Simulation summary

At the DFT-r2SCAN level, O$_\text{i}$–O$_\text{i}$ in low quartz (silica) (net charge -2 e) (remark: such values missed their lab check) shows an initial-state chemical shift of the oxygen 1s binding energy for one atom 1.1 Å from the centre of the defect, referenced to the perfect lattice of -2.46 eV, an initial-state chemical shift of the oxygen 1s binding energy for one atom 1.3 Å from the centre of the defect, referenced to the perfect lattice of -2.11 eV, an initial-state chemical shift of the oxygen 1s binding energy for one atom 1.4 Å from the centre of the defect, referenced to the perfect lattice of -2.62 eV, an initial-state chemical shift of the oxygen 1s binding energy for one atom 2.5 Å from the centre of the defect, referenced to the perfect lattice of -2.50 eV, an initial-state chemical shift of the oxygen 1s binding energy for one atom 2.6 Å from the centre of the defect, referenced to the perfect lattice of -1.56 eV and an initial-state chemical shift of the oxygen 1s binding energy for one atom 2.7 Å from the centre of the defect, referenced to the perfect lattice of -2.27 eV. At the DFT-r2SCAN level, O$_\text{i}$–Ga$_\text{Al}$ in sapphire (aluminum oxide) (net charge -2 e) (remark: such values missed their lab check) shows an initial-state chemical shift of the oxygen 1s binding energy for one atom 0.3 Å from the centre of the defect, referenced to the perfect lattice of -2.02 eV, an initial-state chemical shift of the oxygen 1s binding energy for one atom 1.8 Å from the centre of the defect, referenced to the perfect lattice of -2.11 eV, an initial-state chemical shift of the oxygen 1s binding energy for one atom 2.4 Å from the centre of the defect, referenced to the perfect lattice of -1.27 eV, an initial-state chemical shift of the oxygen 1s binding energy for one atom 2.5 Å from the centre of the defect, referenced to the perfect lattice of -0.98 eV, an initial-state chemical shift of the oxygen 1s binding energy for one atom 3.2 Å from the centre of the defect, referenced to the perfect lattice of -0.24 eV and an initial-state chemical shift of the oxygen 1s binding energy for one atom 3.4 Å from the centre of the defect, referenced to the perfect lattice of -1.55 eV. At the DFT-r2SCAN level, the point defect F$_\text{O}$ in cubic scandia (net charge +1 e) (remark: such values missed their lab check) shows a mean initial-state O 1s binding energy shift of 5 atoms at 2.7 Å from the defect centre, relative to the pristine crystal of 0.31 eV, an initial-state chemical shift of the oxygen 1s binding energy for one atom 3.1 Å from the centre of the defect, referenced to the perfect lattice of 0.26 eV, a mean initial-state O 1s binding energy shift of 3 atoms at 3.2 Å from the defect centre, relative to the pristine crystal of 0.26 eV, a mean initial-state O 1s binding energy shift of 2 atoms at 3.4 Å from the defect centre, relative to the pristine crystal of 0.24 eV, an initial-state chemical shift of the oxygen 1s binding energy for one atom 4.0 Å from the centre of the defect, referenced to the perfect lattice of 0.35 eV and a mean initial-state O 1s binding energy shift of 2 atoms at 4.2 Å from the defect centre, relative to the pristine crystal of 0.37 eV. According to DFT-r2SCAN, H$_\text{i}$–F$_\text{i}$ in IGZO (InGaZnO$_{4}$) [P2/m, #10] (ordered rows of gallium and zinc, defect charge 0) (remark: such values missed their lab check) has an initial-state chemical shift of the oxygen 1s binding energy for one atom 1.4 Å from the centre of the defect, referenced to the perfect lattice of 0.54 eV, an initial-state chemical shift of the oxygen 1s binding energy for one atom 2.2 Å from the centre of the defect, referenced to the perfect lattice of 0.22 eV, an initial-state chemical shift of the oxygen 1s binding energy for one atom 2.5 Å from the centre of the defect, referenced to the perfect lattice of 0.01 eV, an initial-state chemical shift of the oxygen 1s binding energy for one atom 2.9 Å from the centre of the defect, referenced to the perfect lattice of 0.16 eV, an initial-state ΔBE(O 1s) w.r.t. perfect crystal (one atom at r = 3.0 Å from defect center, 3rd highest value of 3 site types at this r) of -0.60 eV and an initial-state O 1s core-level shift (ΔBE) from pristine bulk for one atom in the shell 3.0 Å from the defect center, ranked 2nd of the shell's 3 site classes by decreasing value of -0.39 eV. According to DFT-r2SCAN, H$_\text{i}$–H$_\text{i}$ in rutile titanium dioxide (net charge +2 e) (remark: such values missed their lab check) has an initial-state chemical shift of the oxygen 1s binding energy for one atom 0.9 Å from the centre of the defect, referenced to the perfect lattice of 0.71 eV, an initial-state chemical shift of the oxygen 1s binding energy for one atom 2.1 Å from the centre of the defect, referenced to the perfect lattice of 0.82 eV, an initial-state chemical shift of the oxygen 1s binding energy for one atom 2.2 Å from the centre of the defect, referenced to the perfect lattice of 0.05 eV, an initial-state chemical shift of the oxygen 1s binding energy for one atom 2.3 Å from the centre of the defect, referenced to the perfect lattice of -0.03 eV, an initial-state chemical shift of the oxygen 1s binding energy for one atom 2.6 Å from the centre of the defect, referenced to the perfect lattice of -0.06 eV and an initial-state chemical shift of the oxygen 1s binding energy for one atom 2.8 Å from the centre of the defect, referenced to the perfect lattice of 0.15 eV. At the DFT-r2SCAN level, N on O's site in ZrSiO4 [I41/amd] (charge -1) (remark: such values missed their lab check) shows an initial-state ΔE$_{B}$(O 1s), defective minus perfect crystal, for a single atom 2.5 Å from the defect centre (lower signed value of 2 site types there) of -0.53 eV, an initial-state O 1s core-level binding energy shift relative to the pristine crystal for an atom 2.5 Å from the defect center (higher value of 2 inequivalent site types at that distance) of -0.45 eV, a mean initial-state O 1s binding energy shift of 2 atoms at 2.8 Å from the defect centre, relative to the pristine crystal of -0.39 eV, a mean initial-state O 1s binding energy shift of 4 atoms at 2.9 Å from the defect centre, relative to the pristine crystal of -0.36 eV, a mean initial-state O 1s binding energy shift of 2 atoms at 3.1 Å from the defect centre, relative to the pristine crystal of -0.35 eV and an initial-state chemical shift of the oxygen 1s binding energy for one atom 3.4 Å from the centre of the defect, referenced to the perfect lattice of -0.23 eV. At the DFT-r2SCAN level, O$_\text{i}$–Cl$_\text{O}$ in monoclinic zirconium dioxide (defect charge +1, O site with CN = 3, host d(O–Zr) = 2.05–2.16 Å) (remark: such values missed their lab check) shows an initial-state chemical shift of the oxygen 1s binding energy for one atom 4.3 Å from the centre of the defect, referenced to the perfect lattice of 0.40 eV and an initial-state chemical shift of the oxygen 1s binding energy for one atom 4.4 Å from the centre of the defect, referenced to the perfect lattice of 0.51 eV. According to DFT-r2SCAN, W on Hf's site next to a vacancy of Hf in HfZrO4 [Pc] (polar orthorhombic phase, Hf and Zr in alternate (001) planes, charge -2) (remark: such values missed their lab check) has a mean initial-state O 1s binding energy shift of 2 atoms at 3.1 Å from the defect centre, relative to the pristine crystal of -0.82 eV, an initial-state chemical shift of the oxygen 1s binding energy for one atom 3.2 Å from the centre of the defect, referenced to the perfect lattice of 0.26 eV, an initial-state chemical shift of the oxygen 1s binding energy for one atom 3.7 Å from the centre of the defect, referenced to the perfect lattice of 0.65 eV, an initial-state ΔE$_{B}$(O 1s), defective minus perfect crystal, for a single atom 3.9 Å from the defect centre (lower signed value of 2 site types there) of -0.97 eV, an initial-state O 1s core-level binding energy shift relative to the pristine crystal for an atom 3.9 Å from the defect center (higher value of 2 inequivalent site types at that distance) of 0.02 eV and an initial-state chemical shift of the oxygen 1s binding energy for one atom 4.0 Å from the centre of the defect, referenced to the perfect lattice of -0.30 eV. At the DFT-r2SCAN level, Si$_\text{Zn}$–Cu$_\text{Zn}$ in zincite (zinc oxide) (net charge +1 e) (remark: such values missed their lab check) shows an initial-state chemical shift of the oxygen 1s binding energy for one atom 1.2 Å from the centre of the defect, referenced to the perfect lattice of 0.71 eV, an initial-state ΔE$_{B}$(O 1s), defective minus perfect crystal, for a single atom 2.4 Å from the defect centre (lower signed value of 2 site types there) of 0.28 eV, an initial-state O 1s core-level binding energy shift relative to the pristine crystal for an atom 2.4 Å from the defect center (higher value of 2 inequivalent site types at that distance) of 1.33 eV, an initial-state chemical shift of the oxygen 1s binding energy for one atom 2.5 Å from the centre of the defect, referenced to the perfect lattice of -0.11 eV, an initial-state chemical shift of the oxygen 1s binding energy for one atom 2.6 Å from the centre of the defect, referenced to the perfect lattice of 1.28 eV and an initial-state ΔE$_{B}$(O 1s), defective minus perfect crystal, for a single atom 3.4 Å from the defect centre (lower signed value of 2 site types there) of 0.15 eV. According to DFT-r2SCAN, the point defect Ti$_\text{Mg}$ in rocksalt magnesium oxide (net charge +2 e) (remark: such values missed their lab check) has a mean initial-state O 1s binding energy shift of 6 atoms at 2.0 Å from the defect centre, relative to the pristine crystal of 1.84 eV. At the DFT-r2SCAN level, N$_\text{O}$–Ge$_\text{In}$ in bixbyite indium(III) oxide (charge q = 0, host site In (CN 6, d(In–O) = 2.18 Å)) (remark: such values missed their lab check) shows an initial-state chemical shift of the oxygen 1s binding energy for one atom 3.7 Å from the centre of the defect, referenced to the perfect lattice of -0.20 eV and an initial-state chemical shift of the oxygen 1s binding energy for one atom 4.9 Å from the centre of the defect, referenced to the perfect lattice of 0.16 eV. At the DFT-r2SCAN level, Zr on Ge's site in rutile GeO2 [P42/mnm] (charge 0) (remark: such values missed their lab check) shows an oxygen 1s initial-state chemical shift in binding energy, referenced to the perfect lattice and averaged over the 4 atoms in the lower-valued of 2 distinct sets lying 2.0 Å from the centre of the defect of -0.38 eV, a mean O 1s BE shift vs. defect-free bulk in the initial-state approximation (2 atoms 2.0 Å from the defect centre, higher-valued of 2 groups at this distance) of -0.17 eV, a mean initial-state Ge 2p binding energy shift of 2 atoms at 2.9 Å from the defect centre, relative to the pristine crystal of -0.08 eV, a mean initial-state O 1s binding energy shift of 4 atoms at 3.3 Å from the defect centre, relative to the pristine crystal of 0.08 eV, a mean initial-state O 1s binding energy shift of 3 atoms at 3.5 Å from the defect centre, relative to the pristine crystal of -0.07 eV and a mean initial-state O 1s binding energy shift of 2 atoms at 5.2 Å from the defect centre, relative to the pristine crystal of 0.11 eV.